Computed values

Mg2CdO3 (space group Immm) by MS2 => computed VBM–CBM gap 1.93 eV
normal spinel Mg2SnO4 (space group Fd-3m) by HSE06 => computed VBM–CBM gap 3.82 eV